CrNbVO6 [Pc]; r2SCAN+U; volume 10.6 A^3/atom